First-principles data

r2SCAN predicts that N at the [001] Σ13 (510) symmetric tilt grain boundary in bcc W (one impurity atom per 0.77 nm²) (remark: only its sign was checked against measurements) has a Rice-Wang change in work of separation per solute atom, solute at its most stable site on either fracture surface (negative if embrittling) of -1.29 eV and a W_sep(segregated) − W_sep(clean), solute at the lowest-energy site on either fracture surface of -0.27 J m⁻². PBEsol gives Si at the Σ13 (431)[-111] symmetric tilt grain boundary in fcc Cu (one solute atom per 0.98 nm²) (remark: only its sign in r2SCAN was checked against measurements) an effect of solute on work of separation, per solute atom, Rice-Wang (positive = cohesion-enhancing, negative = embrittling), without solute rearrangement to other surface sites of -0.05 eV.